DFT results

crystal; symmetry; system; functional; theoretical electronic band gap [eV]
Sc2Zr3Ni2; C2/m; (001) surface, 15.0 Å film; HISS; 0.00
MoAl; -; (100) film, about 8 Å thick; HSE06; 0.00